formula, space group, method, volume [Å³ per atom]
orthorhombic Pd2InSb, Pmma, CHGNet 0.3.0 (machine-learned potential), 20.7
tetragonal VCu2Ge, P4/mmm, DFT-PBE, 13.1